Computed values

Compound	System	Method	Remark	¹⁷O C_Q [MHz]	Quadrupole asymmetry parameter η
amorphous Ga-Zn oxide (Ga:Zn = 1:5)	O atom (bonded to 1 Ga and 3 Zn; 2.80 Å from the defect) at an O vacancy holding two H (charge 0; as two H on metals; the missing O was bonded to 1 Ga and 3 Zn; nearest metals Ga at 1.6 Å, Zn at 2.1 Å, Zn at 2.2 Å, Zn at 3.0 Å and Zn at 3.5 Å)	r²SCAN	such values missed their lab check; a learned potential made the glass; includes a lasting rearrangement of the glass	2.03	0.36